{"formula": "La3RhGa3Si2", "sg": "P-62m, #189", "xc": "r2SCAN", "Re(ε) at 633 nm": 13, "ε″(633 nm)": 30}
{"formula": "Na3Y2MnS6", "sg": "C2/m", "xc": "r2SCAN", "E_f [eV per atom]": -1.76}
{"formula": "HfVCr", "sg": "Imma, #74", "xc": "r2SCAN", "⟨V_Bader⟩(Hf) [Å3]": 15.9, "⟨V_Bader⟩(V) [Å3]": 15.0, "⟨V_Bader⟩(Cr) [Å3]": 17.0}
{"formula": "Mn2InC", "sg": "P6_3/mmc, #194", "xc": "r2SCAN", "Fermi-level density of states [per eV per atom]": 0.27}
{"formula": "LaAl2Si2", "sg": "P-3m1, #164", "xc": "r2SCAN", "E_f [eV per atom]": -0.46}
{"formula": "Sc2ZrRh4Zn", "sg": "R-3m", "xc": "r2SCAN", "reflectance dip wavelength [nm]": 520, "R at the reflectance dip [%]": 37}
{"formula": "EuInCl3", "sg": "Cmcm, #63", "xc": "r2SCAN+rVV10", "conduction-band effective mass [m_0]": 0.49}
{"formula": "Cu3Ga", "sg": "P63/mmc", "xc": "r2SCAN", "spectral width of the hyperbolic regime [eV]": 0.00, "mean imaginary part of the interband dielectric function from 800 to 2500 nm": 25}
{"formula": "Pd8Cu2Bi", "sg": "C2/m, #12", "xc": "r2SCAN", "ε″ (interband, 3 eV)": 11, "ε″ (interband, 5 eV)": 5.9}
{"formula": "Ce3Pt3In2Sn", "sg": "Amm2, #38", "xc": "r2SCAN", "E_f [eV per atom]": -1.09}
{"formula": "Pt(PO4)(OH)", "sg": "P-1, #2", "xc": "HSE06", "theoretical band gap [eV]": 3.28}
{"formula": "Np2O2Cl5", "sg": "C2/m, #12", "xc": "r2SCAN+U", "size of the spin moment per neptunium atom with spin-orbit interaction included [μB]": 2.04, "size of the spin moment per oxygen atom with spin-orbit interaction included [μB]": 0.14, "net spin magnetisation including spin-orbit coupling [μB per formula unit]": 4.77}
{"formula": "Ta2MoTe6", "sg": "C2/m", "xc": "r2SCAN+rVV10", "bulk resistivity times mean free path along the axis where the product is largest [×10⁻¹⁶ Ω m²]": 158}
{"formula": "LaZn3P3", "sg": "P6_3/m, #176", "xc": "r2SCAN", "energy above the convex hull [meV/atom]": 33, "cohesive energy (E_coh) [eV per atom]": 3.37, "density ρ [g/cm3]": 4.52}
{"formula": "Ga2SeS2", "sg": "Cc, #9", "xc": "r2SCAN", "centre of gravity of the occupied S 3p states with respect to the top of the valence band [eV]": -2.58}
{"formula": "Ca3Ni3Ge", "sg": "Cmcm, #63", "xc": "r2SCAN", "spectral width of the hyperbolic regime [eV]": 0.00, "mean imaginary part of the interband dielectric function from 800 to 2500 nm": 30}
{"formula": "BaSrPt4", "sg": "F-43m", "xc": "r2SCAN", "unscreened free-carrier plasma energy ħω_p [eV]": 3.89, "ħω of the lowest plasmon [eV]": 11.51, "plasmonic quality factor −ε1/ε2 at 633 nm": 0.17, "solar-weighted absorptance of an optically thick sample [%]": 44, "visible light transmission (VLT) through a 10 nm film [%]": 22, "mean imaginary part of the interband dielectric function from 800 to 2500 nm": 23}
{"formula": "NaTlFeBr5", "sg": "C2/c, #15", "xc": "HSE06", "maximum absolute site-projected moment within Fe spheres [μB]": 3.93, "maximum absolute site-projected moment within Br spheres [μB]": 0.14}
{"formula": "DyHoCF2", "sg": "P3m1, #156", "xc": "HSE06", "remark": "4f levels left out", "theoretical minimum direct band gap [eV]": 2.09}
{"formula": "Cu3TiTe3Se", "sg": "R3m, #160", "xc": "r2SCAN+rVV10", "volume per atom [Å³ per atom]": 24.2}
{"formula": "BaIr3Si7", "sg": "R-3c, #167", "xc": "r2SCAN", "dNN(Ir–Si) [angstrom]": 2.45, "dNN(Ba–Ir) [angstrom]": 3.16}
{"formula": "CoP", "sg": "Cmc2_1, #36", "xc": "r2SCAN", "Co-3d N(EF) per eV per Co atom": 0.62, "P-3p N(EF) per eV per P atom": 0.15}
{"formula": "FeGe2O4", "sg": "P4_122, #91", "xc": "r2SCAN+U", "energy above the convex hull [meV/atom]": 238, "density ρ [g/cm3]": 5.28}
{"formula": "C18H14N2O4Zn", "sg": "C2/c, #15", "xc": "r2SCAN+rVV10", "elastic constant C46 [GPa]": 0.4}